[optB88-vdW//r²SCAN+rVV10] (110)-oriented W with a (2×1) superstructure of O in threefold hollows (one O per two surface W atoms), reaction Hf(NMe2)4 → Hf(NMe2)3* + NMe2* (Hf(NMe2)4 = tetrakis(dimethylamido)hafnium) at a full inhibitor layer of aniline (bound by aniline → C6H6N* + ½ H2; 3.5 per nm²), less one molecule per cell,, slab cell with a surface area of 1.70 nm² (remark: not checked against measurements; from a constrained structure, not a true saddle): transition-state energy (relative to the separated reactants) = -0.02 eV, activation barrier (from the adsorbed state) = 1.29 eV
[optB88-vdW//r²SCAN+rVV10] bare TiN(100), reaction [C5H4N]* + Mo(cht)(CO)3 → [C5H4N]Mo(cht)(CO)2* + CO (Mo(cht)(CO)3 = tricarbonyl(cycloheptatriene)molybdenum) at a full inhibitor layer of pyridine (bound by pyridine → C5H4N* + ½ H2; 4.5 per nm²), 1.78 nm² cell (remark: not checked against measurements; from a constrained structure, not a true saddle): transition-state energy (relative to the separated reactants) = 5.05 eV
[r²SCAN+rVV10] La₂O₃(0001) (hexagonal, hydroxylated, 10.0 OH/nm²), reaction MoCl5 → MoCl4* + Cl*, slab cell with a surface area of 1.20 nm² (remark: this method missed its lab check on barriers; a higher saddle may lie on the way; a lower path may exist; other bonds change too; the slab has a lower form; the surface has many forms, and lower ones may exist): transition-state energy (relative to the separated reactants) = -4.19 eV
[HSE06-D3(BJ)//r²SCAN+rVV10] amorphous Al₂O₃ surface with an OH density of 7.2 nm⁻², reaction Mo(CO)6 → Mo(CO)5* + CO at a full inhibitor layer of trimethoxy(phenyl)silane (bound by SiPh(OMe)3 + H* → SiC8H11O2* + CH4O; 1.8 per nm²), less one molecule per cell,, slab cell with a surface area of 1.11 nm² (remark: not checked against measurements; one patch of a glass that a learned potential made; the slab has a lower form): transition-state energy (relative to the separated reactants) = 0.40 eV, activation barrier (from the adsorbed state) = 1.26 eV, reaction energy (from the separated reactants to the adsorbed products) = -0.18 eV, reaction energy (from the separated reactants to the separated products) = -0.13 eV
[rev-vdW-DF2//r²SCAN+rVV10] amorphous HfO2 with 6.7 OH per nm², reaction O-H* + Hf(NMe2)4 → O-Hf(NMe2)3* + HNMe2 (Hf(NMe2)4 = tetrakis(dimethylamido)hafnium) at a full inhibitor layer of 1-hexyne (bound by BuCCH + OH* → C6H9* + H2O; 5.0 per nm²), less one molecule per cell,, 1.19 nm² cell (remark: not checked against measurements; a surface atom is drawn up, over an unknown barrier; an unconfirmed saddle; one patch of a glass that a learned potential made): transition-state energy (relative to the separated reactants) = 1.05 eV, activation barrier (from the adsorbed state) = 1.74 eV, shift of the transition-state energy by the inhibitor (inhibited less uninhibited surface, each at its best site) = 2.72 eV
[ωB97M-V//r²SCAN+rVV10] amorphous SiO₂ surface with an OH density of 4.1 nm⁻², reaction OH* + Si(OH)(OtBu)3 → C12H27O4Si* + H2O (Si(OH)(OtBu)3 = tris(tert-butoxy)(hydroxy)silane) at a full inhibitor layer of (dimethylamino)trimethylsilane (bound by SiMe3(NMe2) + H* → SiC3H9* + C2H7N; 2.8 per nm²), less one molecule per cell,, slab cell with a surface area of 1.45 nm² (remark: not checked against measurements; one patch of a glass that a learned potential made; the slab has a lower form): transition-state energy (relative to the separated reactants) = 0.52 eV, activation barrier (from the adsorbed state) = 1.55 eV, shift of the transition-state energy by the inhibitor (inhibited less uninhibited surface, each at its best site) = 0.56 eV, reaction energy (from the separated reactants to the adsorbed products) = -0.27 eV, reaction energy (from the separated reactants to the separated products) = 0.09 eV
[HSE06-D3(BJ)//r²SCAN+rVV10] Si(110):H with one Si–H bond per top-layer atom, reaction Si-H* + RuO4 → Si-(RuO4·H)*, slab cell with a surface area of 1.25 nm² (remark: r2SCAN+rVV10 missed its lab check on barriers; a lower path may exist): transition-state energy (relative to the separated reactants) = -0.22 eV
[rev-vdW-DF2//r²SCAN+rVV10] bare W-terminated (0001) surface of WC, reaction Hf(NMe2)4 → C8H23HfN4* + H* (by C-H scission; Hf(NMe2)4 = tetrakis(dimethylamido)hafnium) at a full inhibitor layer of (dimethylamino)trimethylsilane (bound by SiMe3(NMe2) → SiC4H12N* + CH3*; 1.1 per nm²), slab cell with a surface area of 0.88 nm² (remark: not checked against measurements; from a constrained structure, not a true saddle): transition-state energy (relative to the separated reactants) = -0.20 eV, activation barrier (from the adsorbed state) = 0.68 eV, shift of the transition-state energy by the inhibitor (inhibited less uninhibited surface, each at its best site) = 2.81 eV
[rev-vdW-DF2//r²SCAN+rVV10] amorphous MoO3 with 4.1 OH per nm² (a model of molybdenum's native oxide), carrying the product of Ru(PhEt)(Et-chd) → Ru(PhEt)* + Et-chd, reaction Ru(PhEt)* + H2 → RuH(PhEt)* + H* (with that H on an atom that held the fragment), slab cell with a surface area of 1.46 nm² (remark: not checked against measurements; a lower path may exist; from a constrained structure, not a true saddle; one patch of a glass that a learned potential made; the precursor's own reaction is doubtful): transition-state energy (relative to the separated reactants) = 0.96 eV
[optB88-vdW//r²SCAN+rVV10] clean (0001) facet of Ru, reaction C4H7O2* + H2O → nPrCOOH + OH* at a full inhibitor layer of butanoic acid (bound by nPrCOOH → C4H7O2* + ½ H2; 6.3 per nm²), slab cell with a surface area of 1.57 nm² (remark: r2SCAN+rVV10 missed its lab check on layers' densities and losses; the saddle may be that of another motion): transition-state energy (relative to the separated reactants) = 0.33 eV
[optB88-vdW//r²SCAN+rVV10] clean (111) facet of Cu, reaction [C4H7O2]* + HfCp(NMe2)3 → NMe2* + [C4H7O2]Hf(C5H5)(NMe2)2* (HfCp(NMe2)3 = (cyclopentadienyl)tris(dimethylamido)hafnium) at a full inhibitor layer of butanoic acid (bound by nPrCOOH → C4H7O2* + ½ H2; 6.1 per nm²), less one molecule per cell,, slab cell with a surface area of 1.48 nm² (remark: not checked against measurements; a structure isn't fully relaxed; a surface atom is drawn up, over an unknown barrier; from a constrained structure, not a true saddle): transition-state energy (relative to the separated reactants) = 2.83 eV, activation barrier (from the adsorbed state) = 3.67 eV
[optB88-vdW//r²SCAN+rVV10] bare W₂N(001) isostructural with tetragonal β-Mo₂N, reaction Ru(EtCp)2 → C14H17Ru* + H* (by C-H scission, on the surface's metal atoms; Ru(EtCp)2 = bis(ethylcyclopentadienyl)ruthenium) at a full inhibitor layer of (dimethylamino)trimethylsilane (bound by SiMe3(NMe2) → SiC5H14N* + ½ H2; 2.0 per nm²), less one molecule per cell,, slab cell with a surface area of 1.46 nm² (remark: not checked against measurements; an unconfirmed saddle; its electronic state is in doubt; the slab has a lower form): transition-state energy (relative to the separated reactants) = -0.45 eV, activation barrier (from the adsorbed state) = 0.44 eV, shift of the transition-state energy by the inhibitor (inhibited less uninhibited surface, each at its best site) = 2.96 eV